Simulation summary

Formula & Symmetry & System & Theory & Remark & Magnetic moment [Bohr magnetons per atom] \\
\hline
Co2NiPt2Cu & I4/mmm & - & PBEsol & - & 0.82 \\
C1 Co2 Fe1 Sc1 & P4/mmm, tetragonal & - & HSE06 & - & 1.07 \\
Mn2Co3Tl & Cmmm & - & AM05 & - & 1.57 \\
Te2 V1 & P-6m2, hexagonal & lattice parameters set to MoTe2 values & TASK & - & 0.33 \\
Cd3 Mn1 Se4 & P-42m, tetragonal & - & N12 & - & 0.00 \\
Mn1 O3 Zr1 & R-3, rhombohedral & - & r²SCAN & - & 0.00 \\
Mg1 Mn1 Pt2 & Pmmm, orthorhombic & at a pressure of 3 GPa & rSCAN & - & 0.00 \\
Ba2 Cu1 O6 Te1 & I4/mmm, tetragonal & - & HSEsol & - & 0.10 \\
Te4 V1 W1 & R3m, rhombohedral & - & HSE06 & - & 0.17 \\
D019 MoCo3 & - & - & r2SCAN+SOC & - & 0.48 \\
Cs2 I6 K1 Mo1 & Fm-3m, cubic & - & PBEsol & - & 0.30 \\
Ba2 Er2 O5 & C2/m, monoclinic & - & r2SCAN+SOC & - & 0.66 \\
Cr1 Cu1 O2 & Cmcm, orthorhombic & at a pressure of 1.5 GPa & LDA & - & 0.00 \\
Ga2 Mn2 S5 & P-3m1, trigonal & - & r2SCAN+rVV10 & not the ground state & 1.11 \\
V4IBr7 & P3m1 & - & DD-r2SCANH & not the ground state & 1.00 \\
Fe2 Rh1 & Fd-3m, cubic & - & r²SCAN & - & 2.16 \\
Ca2 Eu1 Zn2 & Cmmm, orthorhombic & - & HSE06 & - & 1.53 \\
O5 V1 W1 & Amm2, orthorhombic & lattice parameters set to RuWO5 values & PBEsol & - & 0.12 \\
Hf1 K2 O6 Ru1 & Fm-3m, cubic & - & TPSS & - & 0.12 \\
Fe2AuC & C2/m & - & r²SCAN & - & 0.93 \\
Cu1 Fe1 Pd2 & P4/mmm, tetragonal & uniaxial ε_[001] = +1.5%, ε⊥ = 0 & rev-vdW-DF2 & - & 0.87 \\
Au1 Cr1 Se2 & R3m, rhombohedral & - & HSE06 & - & 0.75 \\
Au2 Co1 In1 Pd1 & P3m1, trigonal & - & mBEEF & not the ground state & 0.42 \\
Hf3 In1 V2 & Cmmm, orthorhombic & - & HSE06 & - & 0.83 \\